Nb3Si2 (space group P4/mbm), Cd substituting for Nb (4-fold site), 1 in 18
functional: r2SCAN meta-GGA
substitution energy: 1.50 eV